Sn on Ga's site with added H near the interface of amorphous Al2O3 on amorphous InGa3Zn2O8 (2.2 Å into the amorphous InGa3Zn2O8 from interface 1) was studied in HSE06 (remark: one site in one model; not checked against measurements), where its energy to release H to an interstitial site 5.5 Å into amorphous InGa3Zn2O8, Fermi level at the VBM of amorphous InGa3Zn2O8 equals -0.30 eV, its binding energy of H relative to interstitial H at 5.5 Å into the amorphous InGa3Zn2O8, positive for bound, EF at the a-InGa3Zn2O8 midgap equals -0.30 eV and its H binding energy relative to interstitial H 5.5 Å into a-InGa3Zn2O8, positive if bound, EF at the CBM of a-InGa3Zn2O8 equals -0.30 eV.